First-principles data

compound, space group, theory, result
tetragonal ordered AgAl0.5Ga0.5Te2, "I-4, No. 82", DFT-PBEsol, electron effective mass 0.07 m_e
TiMo2SiC4, P3m1, DFT-r2SCAN, density of states within about 0.4 eV of the Fermi level 0.469 states/eV per atom